Simulation summary

[ωB97M-V//PBE0-D3(BJ)] gas-phase reaction SiMe3(NEtMe) → SiMe3(NHMe) + C2H4 (remark: not checked against measurements): HTS − H_reactants at 298 K, single step = 273.4 kJ/mol, Δ‡G (one step, 298 K, 1 bar) = 275 kJ/mol, Δ‡G (one step, 500 K, 1 bar) = 275 kJ/mol, Δ‡G (one step, 700 K, 1 bar) = 276 kJ/mol
[ωB97M(2)//PBE0-D3(BJ)] gas-phase reaction Sc(vinyl)3 → ScH(vinyl)2 + C2H2 (remark: not checked against measurements; the saddle lies below the separated products): HTS − H_reactants at 298 K, single step = 148.3 kJ/mol
[ωB97M-V//PBE0-D3(BJ)] gas-phase reaction Hf(tBu)Cl3 → HfHCl3 + Me2C=CH2 (remark: not checked against measurements): HTS − H_reactants at 298 K, single step = 128.4 kJ/mol, Δ‡G (one step, 298 K, 1 bar) = 129 kJ/mol, Δ‡G (one step, 500 K, 1 bar) = 129 kJ/mol, Δ‡G (one step, 700 K, 1 bar) = 128 kJ/mol
[PW6B95-D3(BJ)//ωB97X-D3(BJ)] gas-phase conversion of VOCl3 to VO(SiH3)Cl2 via silylation by SiH4 with release of HCl (remark: not checked against measurements): ΔH‡(298 K) relative to separated reactants on the singlet surface = 150.2 kJ/mol
[r²SCAN-D4//PBE0-D3(BJ)] gas-phase reaction InMe2(NHEt) → InMe2(NH2) + C2H4 (remark: not checked against measurements): HTS − H_reactants at 298 K, single step = 246.7 kJ/mol
[r²SCAN-D4//ωB97X-D3(BJ)] the gas-phase addition MoO2Cl2 + H2 → Mo(OH)2Cl2 (remark: not checked against measurements): ΔH‡(298 K) relative to separated reactants on the singlet surface = 194.5 kJ/mol
[ωB97M(2)//PBE0-D3(BJ)] gas-phase reaction Al(N(CH3)2)2(MeCp) → AlH(N(CH3)2)2 + cyclo[C(CH2)CHCHCHCH] (remark: the same calculation in ωB97M-V missed its lab check on main-group barriers; a bond opens before this saddle, over an unknown barrier): transition-state enthalpy relative to reactants at 298 K, one step = 211.9 kJ/mol
[ωB97M-V//ωB97X-D3(BJ)] the gas-phase reaction C6H5NH2 + cyclo[OSiH2OSiH2] → C6H5NHSiH2OSiH2OH, second reactant: a molecular model of a siloxane ring of two Si; surface modeled: silica (remark: not checked against measurements): ΔH‡(298 K) relative to separated reactants on the singlet surface = 41.2 kJ/mol